DFT results

crystal & space group & method & bulk modulus K [GPa] \\
\hline
rhombohedral Al4InNP4 & R3m, No. 160 & PET-MAD-S 1.6+D3(BJ) (machine-learned potential) & 91 \\
hexagonal C2SSc4Se & P-6m2, No. 187 & PET-OMAD-S (machine-learned potential) & 119 \\
TaNbRh4Al6 & I4/mmm & PET-OMat-S (machine-learned potential) & 170 \\
monoclinic InN6Sc2Y3 & C2/m, No. 12 & MACE-MPA-0 (machine-learned potential) & 169 \\
tetragonal AlNaTe4Zn2 & I-42m, No. 121 & HISS & 41 \\
inverse Heusler CoFe2Ge & - & BEEF-vdW & 185 \\
tetragonal BeSb2Sn & I-42d, No. 122 & DFT (PBEsol) & 52 \\
CuO & P42/mmc & PET-OMAD-S (machine-learned potential) & 150 \\
cubic NbTi & Fd-3m, No. 227 & DFT (r2SCAN) & 142 \\
hexagonal FrS2Y & P6_3/mmc, No. 194 & PET-MAD-S 1.6+D3(BJ) (machine-learned potential) & 43 \\
tetragonal AgLiMoO4 & I-4, No. 82 & SevenNet-0 (machine-learned potential) & 33 \\
monoclinic CdHg2SSeTe & P2_1, No. 4 & Stillinger-Weber (force field) & 52 \\